- Ru(0001) (clean surface), surface Ru atom (bonded to 9 Ru, and to 2 C of the adsorbate; 0.1 Å above the adsorbate-free surface's top heavy atom; one of 2 alike) beside reacted thiophene (rearranged), coverage 0.99 per nm²: r2SCAN+rVV10 (remark: other products may be lower) shortest Ru-Ru bond distance 2.63 Å, longest Ru-Ru bond distance 2.78 Å, length of the shortest ruthenium–carbon bond to the adsorbate 2.16 Å, length of the longest ruthenium–carbon bond to the adsorbed species 2.38 Å